[HISS] ScZrTe [P4/nmm], (101) surface, 10.9 Å film: density of electronic states g(E) within roughly 0.2 eV on either side of the Fermi level = 0.702 states/eV per atom
[BEEF-vdW] VRh [No. 65]: density of electronic states g(E) within roughly 0.2 eV on either side of the Fermi level = 0.758 states/eV per atom, average band velocity magnitude at EF = 2.769 10⁵ m/s
[mBEEF] Sr3InO [P63/mmc]: density of electronic states g(E) within roughly 0.2 eV on either side of the Fermi level = 0.750 states/eV per atom
[HSE03+SOC] Zr₂MoAu [No. 123], (1 1 0)-oriented surface, thickness t = 4.8 Å (remark: doubtful): density of electronic states g(E) within roughly 0.2 eV on either side of the Fermi level = 0.679 states/eV per atom
[DFT (PBEsol)] Mn₃Sn₂, (10-11)-oriented film, thickness: approx. 9 Å (remark: not the ground state; doubtful): density of electronic states g(E) within roughly 0.2 eV on either side of the Fermi level = 0.963 states/eV per atom, spin polarization near the Fermi level = 26.97 %, maximum local spin moment = 2.022 μB
[DFT (PBEsol)] CaBi [No. 194], (10-10)-oriented surface, thickness t = 8.4 Å (remark: doubtful): density of electronic states g(E) within roughly 0.2 eV on either side of the Fermi level = 0.319 states/eV per atom
[HSE06 hybrid DFT] YFe₂GeP [No. 107], (1 0 0)-oriented surface, thickness t = 3.9 Å: density of electronic states g(E) within roughly 0.2 eV on either side of the Fermi level = 0.294 states/eV per atom, spin polarization near the Fermi level = -43.30 %, maximum local spin moment = 2.693 μB
[PBEsol+D3(BJ)] SrMg2Ag, (001) film, about 13 Å thick (remark: doubtful): density of electronic states g(E) within roughly 0.2 eV on either side of the Fermi level = 0.560 states/eV per atom
[HSE12] LaPdAuGe₂ [No. 129], (1 0 0)-oriented surface, thickness t = 6.6 Å: density of electronic states g(E) within roughly 0.2 eV on either side of the Fermi level = 0.408 states/eV per atom
[PBEsol+SOC] URu₂Si₂ [No. 139], (1 0 0)-oriented surface, thickness t = 4.1 Å (remark: not the ground state): density of electronic states g(E) within roughly 0.2 eV on either side of the Fermi level = 1.709 states/eV per atom, maximum local spin moment = 1.326 μB, largest absolute orbital contribution to an atom's magnetic moment = 1.549 μB
[LDA (VWN)] Ga₂S₂Te [No. 166]: density of electronic states g(E) within roughly 0.2 eV on either side of the Fermi level = 0.245 states/eV per atom
[r2SCAN meta-GGA] Ni2ZrGe2 [I4/mmm], (100) surface, 3.8 Å film: density of electronic states g(E) within roughly 0.2 eV on either side of the Fermi level = 0.686 states/eV per atom
[r2SCAN meta-GGA] FeRhPd [P4/nmm], (100) surface, 4.0 Å film: density of electronic states g(E) within roughly 0.2 eV on either side of the Fermi level = 0.904 states/eV per atom, spin polarization near the Fermi level = -40.93 %, maximum local spin moment = 3.390 μB
[rVV10] hexagonal UPt₃, (0001)-oriented surface, thickness t = 9.9 Å: density of electronic states g(E) within roughly 0.2 eV on either side of the Fermi level = 1.315 states/eV per atom, spin polarization near the Fermi level = 78.16 %, maximum local spin moment = 1.831 μB
[HSE06 hybrid DFT] MgTiAu4 [P4/mmm], (110) surface, 9.6 Å film: density of electronic states g(E) within roughly 0.2 eV on either side of the Fermi level = 0.455 states/eV per atom
[r2SCAN meta-GGA] NbRh2Al, (110) film, about 8 Å thick, with Sn for the outermost Al: density of electronic states g(E) within roughly 0.2 eV on either side of the Fermi level = 0.703 states/eV per atom